Computed values

tetragonal cadmium zinc sulfide CdZnS2 (space group P-4m2, tetragonal), at 3 GPa by PBEsol (remark: without LO-TO splitting) → top zone-centre optical mode 323 cm-1
monoclinic hafnium zirconium titanium nitride Hf2ZrTiN4 (space group P2/m, monoclinic), +1% biaxial strain in the (100) plane by MACE-MPA-0 (machine-learned potential) → atomic volume 12 Å3/atom
cubic K-Pd-In compound KPdIn (space group F-43m, cubic), at 1.5 GPa by PBE → atomic volume 28 Å3/atom
zinc telluride ZnTe, +0.5% biaxial strain in the (110) plane by PBEsol → lowest Γ-point phonon frequency excluding acoustic modes (imaginary reported as negative) 178.3 cm-1
Cd2AsBr (space group P3m1) by PBEsol → lowest Γ-point phonon frequency excluding acoustic modes (imaginary reported as negative) 31.87 cm-1
BaCdBiF (space group P4/nmm) by PBEsol → formation enthalpy -1.7 eV/atom
rhombohedral Ba-Pb compound BaPb3 (space group R-3m, rhombohedral), +2.25% shear strain between [0001] and [11-20] by r²SCAN → D(E) averaged from about 0.4 eV below to about 0.4 eV above EF 0.479 states/eV per atom, strain energy 1.011 meV/atom, tangential stress 0.419 GPa
tetragonal hafnium zirconium oxide HfZr3O8 (space group P-42m, tetragonal) by PBE (remark: doubtful: it includes the strain energy of another functional's geometry) → formation enthalpy -3.4 eV/atom
orthorhombic ScB7N8 (space group Cmm2, orthorhombic) by PBE+D3(BJ) → me* 0.62 m_0
orthorhombic lead zirconium titanium oxide Pb2ZrTiO6 (space group Pmm2, orthorhombic), +1.2% biaxial strain in the (001) plane by rVV10 → theoretical Eg 2.3 eV
tetragonal vanadium nickel silicide V5Ni4Si4 (space group I4/m, tetragonal) by PBE → a 9.650 Å, cell parameter along the c axis 3.471 Å
monoclinic GeSi9C2 (space group Cm, monoclinic), +1.5% biaxial strain in the (010) plane by AM05 → theoretical Eg 0.0 eV
rhombohedral Hf4ZrC4N (space group R3m, rhombohedral) by MACE-MPA-0 (machine-learned potential) (remark: without LO-TO splitting) → top zone-centre optical mode 668 cm-1
orthorhombic hafnium zirconium titanium oxide HfZrTi2O8 (space group C222, orthorhombic), +1% biaxial strain in the (100) plane by vdW-DF → strain energy 1.535 meV/atom, mean in-plane stress (negative in compression) 1.842 GPa
rhombohedral Ti-Mo compound TiMo (space group R-3m, rhombohedral) by r²SCAN → ρ 7.373 g/cm³, ⟨dNN⟩ 2.683 Å, a 3.034 Å, cell parameter along the c axis 12.19 Å, minimum pair distance r_min around Mo sites 2.683 Å
hexagonal tungsten molybdenum nitride W3Mo2N5 (space group P-6m2, hexagonal), -0.8% uniaxial strain along [11-20] by PBEsol → D(E) averaged from about 0.2 eV below to about 0.2 eV above EF 0.544 states/eV per atom, strain energy 1.079 meV/atom, axial stress under uniaxial loading (tensile positive) -4.586 GPa
monoclinic hafnium chloride HfCl4 (space group P2/c, monoclinic) by PBE+D3(BJ) → me* 2.79 m_0
Zn6MoWN8 (space group Pm) by r²SCAN → me* 1.50 m_0
trigonal cadmium mercury selenide Cd2HgSe3 (space group P3m1, trigonal) by PET-OMat-S+D3(BJ) (machine-learned potential) → bulk modulus K 49 GPa
Sr3PCl3 (space group Pm-3m) by PBE (remark: doubtful: it includes the strain energy of another functional's geometry) → formation enthalpy -2.1 eV/atom
cubic Ni-Sc compound NiSc (space group Pm-3m, cubic), -1.5% biaxial strain in the (001) plane by PBEsol (remark: without LO-TO splitting) → top zone-centre optical mode 207 cm-1
rhombohedral indium gallium phosphide InGa3P4 (space group R3m, rhombohedral) by PBE+D3(BJ) → me* 0.10 m_0
tetragonal copper silver chloride CuAgCl2 (space group P4/mmm, tetragonal) by PBE → formation enthalpy -0.3 eV/atom
rhombohedral cadmium zinc sulfide CdZn4S5 (space group R3m, rhombohedral) by PBEsol → C13 62.47 GPa, C33 154.7 GPa, C44 24.01 GPa